Calculated properties

| formula | space group | functional | electron effective mass [m_e] |
|---|---|---|---|
| WPtSrO6 | P312, no. 149 | r²SCAN | 3.70 |
| Zn4AsPI2 | I-4 | r2SCAN+rVV10 | 0.16 |
| CrLi5I8 | Cmmm, no. 65 | r2SCAN+U+rVV10 | 2.40 |
| phosphorus pentabromide (PBr5) | Pbcm, no. 57 | r2SCAN+rVV10 | 0.99 |
| Pt2Pb4Sb2O13 | Imm2, no. 44 | r²SCAN | 0.34 |
| UCe3N6 | R-3, no. 148 | r²SCAN | 46.00 |
| silver bismuth tungstate (AgBiW2O8) | C2/m, no. 12 | r²SCAN | 1.90 |
| ordered Cs1.5K0.5MnBr4 | P-3m1, no. 164 | r2SCAN+U+rVV10 | 0.51 |
| CaSr2Se3 | P-3m1, no. 164 | r2SCAN+rVV10 | 0.39 |
| VCs2F4 | I4/mmm, no. 139 | r2SCAN+U | 0.47 |
| KPbTbCl6 | P-31c | r2SCAN+rVV10 | 2.90 |
| C12H19Cl3N2O | P1, no. 1 | r2SCAN+rVV10 | 14.00 |